compound; symmetry; system; method; r2SCAN+U ²E → ⁴A₂ transition energy of Mn⁴⁺ [eV]
cubic barium indium niobate (Ba₂InNbO₆); No. 225; -; r2SCAN+U, scaled to measurement; 1.85
rhombohedral KBa₃SbO₆; No. 167; -; r2SCAN+U, scaled to measurement; 1.88
monoclinic Li₃Mg₂TaO₆; No. 12; -; r2SCAN+U, scaled to measurement; 1.84
rhombohedral KNb(BO₃)₂; No. 148; -; r2SCAN+U, scaled to measurement; 1.81
TiAs2O7; C2; -; r2SCAN+U, scaled to measurement; 1.81
β-lithium metatitanate; -; ion: Mn4+; r2SCAN+U, scaled to measurement; 1.79
trigonal rubidium indium molybdate (RbInMo₂O₈); No. 164; -; r2SCAN+U, scaled to measurement; 1.79